First-principles data

amorphous InGaZnO4, 12 non-hydroxyl O atoms (those within 4 Å of the defect) at interstitial H (charge +1; as a hydroxyl; nearest metals Zn at 2.2 Å, In at 2.5 Å, In at 2.6 Å, Ga at 2.6 Å and In at 2.7 Å)
functional: DFT-r2SCAN
remark: not checked against measurements; a learned potential made the glass; without the cell's charged background, about 0.2 eV higher per unit of positive charge
mean initial-state chemical shift in O 1s binding energy with respect to the same sites in the defect-free host: 0.15 eV